{"compound": "(0001) surface of fluorinated α-Al2O3, 15.3 F atoms/nm²", "system": "reaction Al* + 3 F* + Si(CH3)3(OCH3)(g) → Al vacancy + AlF2(OCH3)(g) + SiF(CH3)3(g) at a top Al atom (originally bonded to 3 O and 3 F), surface area of 1.37 nm² per cell", "method": "RPBE//r²SCAN+rVV10", "remark": "r2SCAN+rVV10 missed its lab check on which materials etch", "overall reaction energy, normalized per atom removed [eV]": 2.35}
{"compound": "SnF4(001)", "system": "reaction Sn* + 4 F* + 3 CH3SH(g) → Sn vacancy + SnF(SCH3)3(g) + 3 HF(g) at a top Sn atom (originally bonded to 6 F), 1.65 nm² cell", "method": "rev-vdW-DF2//r²SCAN+rVV10", "remark": "r2SCAN+rVV10 missed its lab check on which materials etch", "overall reaction energy, normalized per atom removed [eV]": 2.58}
{"compound": "amorphous HfF4", "system": "reaction Hf* + 4 F* + 4 Hacac(g) → Hf vacancy + Hf(acac)4(g) + 4 HF(g) at a top Hf atom (originally bonded to 6 F), 1.39 nm² cell", "method": "HSE06-D3(BJ)//r²SCAN+rVV10", "remark": "r2SCAN+rVV10 missed its lab check on which materials etch; one site of one small amorphous model", "overall reaction energy, normalized per atom removed [eV]": 2.78}
{"compound": "fivefold site of GaF3(01-12)", "system": "reaction Ga* + 3 F* + 3 CH4(g) → Ga vacancy + Ga(CH3)3(g) + 3 HF(g) at a top Ga atom (originally bonded to 5 F), surface area of 2.01 nm² per cell", "method": "rev-vdW-DF2//r²SCAN+rVV10", "remark": "r2SCAN+rVV10 missed its lab check on which materials etch", "overall reaction energy, normalized per atom removed [eV]": 6.57}